Calculated properties

DFT-PBEsol predicts that Heusler Co2FeGe (space group No. 225) (remark: doubtful) has a density of states within about 0.2 eV of the Fermi energy of 0.826 states/eV per atom and a degree of spin polarisation around E_F of -53.55 %. DFT-PBE gives Ca4Cu2PbBi (space group No. 166) (on the lattice of Ca4Ag2PbBi) (remark: doubtful) a density of states within about 0.2 eV of the Fermi energy of 0.307 states/eV per atom. rev-vdW-DF2 predicts that CoNi3Ge2Si2 (space group Pm) (+1.5% biaxial strain in the (001) plane, other dimensions held) has a density of states within about 0.2 eV of the Fermi energy of 0.293 states/eV per atom. PW91 gives PtNi3Ge4 (space group P4/mmm) (at 15 GPa) a density of states within about 0.2 eV of the Fermi energy of 0.450 states/eV per atom. DFT (LDA) predicts that CoBi2Te4 (space group No. 166) has a density of states within about 0.2 eV of the Fermi energy of 0.567 states/eV per atom and a highest spin magnetic moment among all atomic sites of 0.000 μ_B. DFT-r2SCAN predicts that Ga2NAs (space group No. 156) (+2.4% biaxial strain in the (0001) plane) has a density of states within about 0.2 eV of the Fermi energy of 0.115 states/eV per atom. DFT (LDA) predicts that TaMo7 (space group No. 12) (at 4 GPa) has a density of states within about 0.2 eV of the Fermi energy of 0.550 states/eV per atom. DFT-PBE predicts that Fe3GaBi (space group R-3m) (-0.8% biaxial strain in the (0001) plane) has a density of states within about 0.2 eV of the Fermi energy of 0.564 states/eV per atom, a degree of spin polarisation around E_F of 7.51 %, a highest spin magnetic moment among all atomic sites of 2.174 μ_B, an energy difference ΔE with respect to the unstrained lattice of 1.282 meV/atom and a direction-averaged in-plane stress σ_ip (positive for tension) of -1.675 GPa. DFT (LDA) gives WHf4C5 (space group No. 166) a density of states within about 0.2 eV of the Fermi energy of 0.206 states/eV per atom. DFT-PBEsol gives tungsten dioxide (space group No. 136) (on the lattice of HfO2) a density of states within about 0.2 eV of the Fermi energy of 0.838 states/eV per atom. DFT-PBEsol gives Ba2NbZrO6 (space group No. 123) a density of states within about 0.2 eV of the Fermi energy of 0.217 states/eV per atom, a G_H of 96.49 GPa, a Hill Young's modulus E_H of 244.1 GPa, a c11 of 340.2 GPa, a c12 of 89.51 GPa and a c13 of 91.74 GPa. SCAN predicts that FeTaS2Te2 (space group No. 187) has a density of states within about 0.2 eV of the Fermi energy of 0.789 states/eV per atom, a degree of spin polarisation around E_F of -21.23 % and a highest spin magnetic moment among all atomic sites of 2.462 μ_B. TPSS predicts that LiLaZn4Ge4 (space group No. 99) (+3% uniaxial strain along [110], other dimensions held) has a density of states within about 0.2 eV of the Fermi energy of 0.196 states/eV per atom. DFT-PBEsol gives Hf3ZrC4 (space group No. 166) (-0.75% uniaxial strain along [0001]) a density of states within about 0.2 eV of the Fermi energy of 0.144 states/eV per atom. DFT-PBEsol predicts that PdNiSi2 (space group No. 31) (+1% uniaxial strain along [001]) (remark: doubtful: the average over energy may be far from the value at the Fermi level itself, and can even change the other way) has a density of states within about 0.2 eV of the Fermi energy of 0.297 states/eV per atom. DFT (LDA) gives Ti2CCd (space group No. 194) a density of states within about 0.2 eV of the Fermi energy of 0.646 states/eV per atom. DFT-PBEsol predicts that TaNbN2 (space group No. 187) (remark: doubtful) has a density of states within about 0.2 eV of the Fermi energy of 0.072 states/eV per atom. r2SCAN+rVV10 predicts that MgPt (space group No. 221) has a density of states within about 0.2 eV of the Fermi energy of 0.467 states/eV per atom and an average Fermi velocity of 7.051 10⁵ m/s. DFT-PBE predicts that Pd2AuBi (space group No. 225) has a density of states within about 0.2 eV of the Fermi energy of 0.394 states/eV per atom, an average Fermi velocity of 7.385 10⁵ m/s, a G_H of 23.71 GPa, a Hill Young's modulus E_H of 66.55 GPa, a c11 of 128.7 GPa and a c12 of 108.3 GPa. DFT-r2SCAN gives TaBSn2 (space group No. 156) a density of states within about 0.2 eV of the Fermi energy of 0.183 states/eV per atom and an average Fermi velocity of 3.087 10⁵ m/s. DFT-PBEsol gives Ta2WCN2 (space group No. 38) (+2.4% biaxial strain in the (100) plane) a density of states within about 0.2 eV of the Fermi energy of 0.067 states/eV per atom, an energy difference ΔE with respect to the unstrained lattice of 30.24 meV/atom and a direction-averaged in-plane stress σ_ip (positive for tension) of 18.42 GPa. DFT-PBE gives BiSmCuO4 (space group I4mm) (+0.8% uniaxial strain along [100]) a density of states within about 0.2 eV of the Fermi energy of 0.731 states/eV per atom, a degree of spin polarisation around E_F of 86.54 %, a highest spin magnetic moment among all atomic sites of 4.947 μ_B, an energy difference ΔE with respect to the unstrained lattice of 0.336 meV/atom and a uniaxial stress σ (positive in tension) of 1.054 GPa. DFT-PBE gives nickel monosilicide (space group No. 62) (on the lattice of NiGe) a density of states within about 0.2 eV of the Fermi energy of 0.341 states/eV per atom. DFT-PBE gives HfZrN2 (space group No. 51) (-2.4% biaxial strain in the (010) plane) a density of states within about 0.2 eV of the Fermi energy of 0.242 states/eV per atom, an energy difference ΔE with respect to the unstrained lattice of 25.40 meV/atom and a direction-averaged in-plane stress σ_ip (positive for tension) of -14.55 GPa. DFT-PBE gives AlCu (space group R-3m) (+0.8% biaxial strain in the (10-10) plane) a density of states within about 0.2 eV of the Fermi energy of 0.330 states/eV per atom, an energy difference ΔE with respect to the unstrained lattice of 0.688 meV/atom and a direction-averaged in-plane stress σ_ip (positive for tension) of 1.234 GPa. DFT-PBE predicts that a 2D sheet of HfSnSe2Te2 has a density of states within about 0.2 eV of the Fermi energy of 0.267 states/eV per atom. DFT-PBEsol predicts that PdCoO2 delafossite (-0.5% uniaxial strain along [11-20]) (remark: doubtful) has a density of states within about 0.2 eV of the Fermi energy of 0.176 states/eV per atom. RPBE predicts that bcc tungsten has a density of states within about 0.2 eV of the Fermi energy of 0.453 states/eV per atom and an average Fermi velocity of 8.231 10⁵ m/s. DFT-PBEsol gives Ca2ZrMnBi4 (space group No. 115) a density of states within about 0.2 eV of the Fermi energy of 0.551 states/eV per atom, a degree of spin polarisation around E_F of -54.85 % and a highest spin magnetic moment among all atomic sites of 3.455 μ_B. PW91 predicts that InTe2 (space group P-3m1) (+2% biaxial strain in the (001) plane) has a density of states within about 0.2 eV of the Fermi energy of 0.604 states/eV per atom, an energy difference ΔE with respect to the unstrained lattice of 4.277 meV/atom and a direction-averaged in-plane stress σ_ip (positive for tension) of 1.109 GPa. DFT-PBEsol predicts that CsCl-type InRh (space group No. 221) (on the lattice of ZrRh) has a density of states within about 0.2 eV of the Fermi energy of 0.604 states/eV per atom and an average Fermi velocity of 3.871 10⁵ m/s. Experimentally, La (Fm-3m) has a C11 of 34.5 GPa (fcc, single crystal, 298 K, metastable fcc phase) and a C12 of 20.4 GPa (fcc, single crystal, 298 K, metastable fcc phase). Experimentally, La (P63/mmc) has a Young's modulus of 36.6 GPa (298 K). Experimentally, La (dhcp, P63/mmc) has a shear modulus of 14.9 GPa. revTPSS gives fcc La (space group Fm-3m) a density of states within about 0.2 eV of the Fermi energy of 1.776 states/eV per atom, an average Fermi velocity of 4.535 10⁵ m/s, a G_H of 16.23 GPa, a Hill Young's modulus E_H of 40.66 GPa, a c11 of 41.06 GPa and a c12 of 20.54 GPa.